Q: What does HSE06 on r2SCAN geometries give for Be interstitial at the a+c mixed threading dislocation core in hexagonal AlN in P63mc (slip vector 1/3⟨11-23⟩, slip plane (1-100), line sense [0001], minimum-energy core found, single defect in a cell 10.0 Å long along the line) (remark: not checked against measurements)?
A: The ground-state charge of the core-segregated defect with EF at the middle of the band gap is 0.00 e, the ground-state charge of the defect in bulk material away from the dislocation, EF at the middle of the band gap is 2 e, the core-site defect level (+2/0) above bulk Ev is 2.48 eV, the core-site defect level (0/-2) above bulk Ev is 3.95 eV, the ε(+2/+1) − E_VBM in the bulk is 3.64 eV and the ε(+1/0) − E_VBM in the bulk is 4.36 eV.